Simulation summary

tetragonal Pb4S2SeTe (P4mm)
functional: SCAN+rVV10
volume: 29.2 Å³ per atom